Computed values

Task: estimate the rev-vdW-DF2 result for a single C atom bound to the Ni/Si-terminated NiSi(111) slab already carrying 13.0 extra Si adatoms per nm² (surface cell area 1.16 nm²) (remark: the surface itself rearranges).
Answer: shortest C–Si bond length between adsorbate and surface 1.85 Å